Relaxed structures from a DFT study of these cases:
- an inhibitor layer of (3-aminopropyl)triethoxysilane (bound by APTES + H* → SiC7H18NO2* + C2H6O) on amorphous HfO2 with 6.7 OH per nm²
- a full inhibitor layer of (3-aminopropyl)triethoxysilane (bound by APTES + H* → SiC7H18NO2* + C2H6O) on amorphous HfO2 with 6.7 OH per nm²

They can include metastable forms and reference structures, such as a clean host or a free molecule. Learned potentials proposed many of the starting structures, and made any amorphous part.

A slab (C7H31Hf28NO65Si), relaxed in r2SCAN+rVV10 with the first 49 atoms held:
133
Lattice="11.0452 0 0 -0.3012 10.8186 0 0 0 32.5" pbc="T T F"
H 3.936 6.808 6
O 4.147 7.473 6.655
H 0.503 1.544 7.021
H 2.618 3.776 7.005
O 1.034 0.885 7.479
O 1.971 3.436 7.627
H 6.892 8.544 7.691
O 1.544 9.102 7.869
O 9.528 8.735 8.066
Hf 3.057 7.979 8.209
H 4.377 10.627 8.22
O 2.018 6.307 8.3
O 4.565 9.685 8.312
O 6.901 8.257 8.61
Hf -0.088 9.996 8.559
O 10.165 4.413 8.75
Hf 2.333 1.742 8.914
O 4.261 1.958 8.916
Hf 1.026 4.792 8.981
H 6.879 6.044 8.958
O 9.872 0.572 9.287
O 6.962 5.309 9.578
O 7.571 2.533 9.751
Hf 8.725 8.243 9.782
O 1.72 0.124 9.932
Hf 5.617 9.168 10.042
O 1.548 3.061 10.13
Hf 8.717 4.309 10.109
O 3.958 7.954 10.117
Hf 5.618 2.347 10.356
O 9.403 6.454 10.389
O 10.53 9.066 10.431
O 5.564 0.263 10.567
Hf 8.797 1.012 10.78
O 7.66 9.826 10.836
O 0.983 5.385 10.872
O 5.046 4.194 10.951
O 6.887 7.56 10.973
O 9.74 2.813 11.216
Hf 6.206 5.764 11.69
O 1.466 8.172 11.661
Hf 0.733 10.249 11.7
Hf -0.152 6.857 11.828
Hf 0.517 3.438 11.92
O 7.726 4.499 11.956
O 4.279 2.079 12.061
O 6.846 1.814 12.203
Hf 3.387 7.977 12.179
O 5.192 9.052 12.168
O 9.978 0.161 12.239
O 0.995 1.488 12.338
O 4.178 6.116 12.342
O 2.792 10.171 12.544
Hf 5.177 0.296 12.638
O 10.293 5.037 12.596
Hf 4.038 3.978 12.803
O 9.393 8.098 12.792
Hf 7.363 8.724 12.773
O 2.077 3.934 13.152
O 6.737 6.899 13.484
Hf 7.494 3.131 13.598
O 5.803 4.273 13.604
O 6.673 10.473 13.561
O 0.453 9.897 13.716
O 0.379 6.874 13.913
Hf 10.78 1.057 13.958
O 8.854 1.709 14.228
O -0.075 3.149 14.229
O 3.017 8.121 14.242
O 4.393 0.16 14.518
Hf 10.231 5.153 14.579
Hf 10.145 8.58 14.73
Hf 2.234 10.083 14.741
O 8.297 4.682 14.822
H 5.822 4.829 14.939
O 7.95 8.764 14.871
O 1.57 1.229 15.049
O 3.215 5.235 15.029
O 6.57 1.929 15.148
O 3.894 2.859 15.078
Hf 1.872 3.322 15.121
Hf 7.951 0.165 15.257
O 9.664 10.502 15.35
Hf 7.423 6.69 15.387
Hf 1.927 6.81 15.358
O 9.462 6.829 15.629
O 0.754 5.042 15.82
O 5.906 5.26 15.869
O 0.99 8.626 15.857
Hf 4.898 1.372 16.015
O 6.083 10.654 16.656
Hf 4.178 4.767 16.814
O 3.017 10.717 16.76
H 0.275 1.006 16.938
H 9.255 2.197 16.904
H 5.936 9.716 16.874
O 6.624 7.622 16.966
O 2.962 6.54 17.147
N 8.753 1.374 17.227
O 2.382 3.587 17.216
H 1.679 4.164 17.542
O 4.905 2.814 17.611
H 6.054 7.122 17.571
H 7.928 1.723 17.705
H 3.133 7.232 17.808
C 0.058 0.879 17.999
H 9.131 10.341 17.959
H 0.277 9.622 18.051
C 9.609 0.583 18.163
H 4.316 2.562 18.337
Si 2.471 10.454 18.264
H 0.309 1.821 18.498
O 4.906 5.599 18.51
C 0.622 10.548 18.528
O 2.94 8.925 18.713
H 5.608 5.107 18.945
H 9.298 0.766 19.196
H 5.594 0.872 19.2
O 3.533 0.695 19.285
H 1.875 6.56 19.528
H 0.457 10.417 19.607
H 0.693 7.852 19.789
C 4.823 0.466 19.865
H 4.712 10.211 19.952
C 1.638 7.433 20.137
C 2.751 8.457 20.057
H 3.697 8.01 20.374
H 2.541 9.304 20.723
H 4.691 2.209 21.122
C 4.884 1.139 21.216
H 1.512 7.104 21.171
H 5.871 1.004 21.663
H 4.137 0.716 21.89
